Simulation summary

P$_2$S$_3$ in Pnma, no. 62 by r²SCAN+D3(BJ) -> D$_{calc}$ 2.584 g/cm3, mean nearest-neighbour distance 2.132 Å, lattice parameter a 10.89 Å, b 3.328 Å, cell parameter along the c axis 11.22 Å, mean bond length at the P site for 3-fold coordination 2.250 Å
Ga$_3$Ag$_2$RhY$_3$ in P$\bar{6}$2m, no. 189 by r²SCAN -> D$_{calc}$ 7.171 g/cm3, mean nearest-neighbour distance 2.750 Å, lattice parameter a 7.108 Å, cell parameter along the c axis 4.204 Å, mean bond length at the Ag site for 9-fold coordination 2.956 Å